Simulation summary

## (100) Ti₆C₂N surface (space group P4₂/mnm), 9.9 Å film
r²SCAN results
work function: 2.96 eV

## (11-20) InHf₆N surface (space group R-3), 8.4 Å film
r²SCAN results
work function: 3.66 eV

## Ca2FeO3Br (space group P4/nmm), sheet, 2 layers
BEEF-vdW results
remark: not the ground state
work function: 5.32 eV

## TiV2Se6, sheet
LDA results
work function: 5.55 eV

## Ti5In (space group Cmmm), (100) surface, 8.2 Å film
HSE06 results
work function: 4.01 eV

## V5Cr4Ni (space group P4/mmm), (110) surface, 8.2 Å film
BLYP results
work function: 3.98 eV

## (100) Bi₃Pt₂Mg₈ surface (space group Cmmm), 13.4 Å film
GGA-PBEsol results
work function: 3.82 eV

## CuNiLaSi₂, (100)-oriented film, about 8 Å thick (on the ordered crystal's own axes), with Zn for the outermost Cu
SOGGA results
work function: 3.95 eV

## (111) Pd₆BBi₂ surface (space group Fm-3m), 9.6 Å film
vdW-DF results
work function: 4.41 eV

## (100) Rh₂CeB₂C surface (space group I4/mmm), 7.6 Å film
BEEF-vdW results
work function: 4.33 eV

## (100) D022 Ni₃Mo surface, 7.1 Å film
HISS results
work function: 4.85 eV

## (010) Ga₅Co₆Hf surface (space group Cmmm), 18.3 Å film
HISS results
remark: doubtful
work function: 4.48 eV

## (110) CuPtCo surface (space group P4mm), 7.6 Å film
WC results
work function: 5.03 eV

## (11-20) AlGa₂B₂As₅ surface (space group R3m), 5.6 Å film
GAM results
work function: 4.89 eV

## (100) BiSn₂Ga₂ surface (space group I4/mmm), 7.7 Å film
TM results
work function: 4.01 eV

## PtSi, (110) film, about 8 Å thick, with Ge for the outermost Si
HISS results
work function: 4.83 eV

## (100) TaHfSi surface (space group P4/nmm), 11.3 Å film
rev-vdW-DF2 results
work function: 4.42 eV

## (010) beta-RbCO₂ surface, 11.3 Å film
HSE06 results
remark: doubtful
work function: 3.97 eV

## SnCu₃, (001)-oriented film, about 10 Å thick
optB88-vdW results
work function: 4.40 eV

## Co₂NbMg, (110)-oriented film, about 11 Å thick, with Ag for the outermost Mg
HSE06 results
work function: 4.66 eV

## Zn₂AgPt₂, (100)-oriented film, about 7 Å thick (on the ordered crystal's own axes), with Rh for the outermost Pt
GGA-PBEsol results
work function: 4.49 eV

## (100) La₂CaO₂ surface (space group I4/mmm), 8.2 Å film
GGA-PBEsol results
work function: 2.52 eV

## (001) Au₂PdHf surface (space group Pmmn), 10.0 Å film
LDA results
work function: 4.93 eV

## (001) TlCsTeSe₂ surface (space group C2/m), 9.0 Å film
MS1 results
remark: doubtful
work function: 3.41 eV

## CaPdAgSi2 (space group I-4m2), (100) surface, 4.2 Å film
HSE06 results
work function: 3.58 eV

## (010) PdIrGe₂ surface (space group Pmn2₁), 11.1 Å film
r²SCAN results
work function: 4.68 eV

## Ca5Ag4Zn (space group P4/mmm), (110) surface, 7.8 Å film
r²SCAN results
work function: 2.96 eV

## (100) GaSr₂SbP surface (space group P2₁/m), 13.9 Å film
mBEEF results
work function: 3.02 eV

## (110) NiPtSb₄ surface (space group P2/m), 12.6 Å film
rVV10 results
work function: 4.77 eV

## TiNb2 (space group Cmcm), (001) surface, 11.9 Å film
vdW-DF3-opt1 results
work function: 4.67 eV

## (0001) Pd₆La₂B surface (space group R-3m), 5.1 Å film
HSEsol results
work function: 3.58 eV

## (001) Mo₅WNb₆ surface (space group Immm), 13.6 Å film
r²SCAN results
work function: 4.54 eV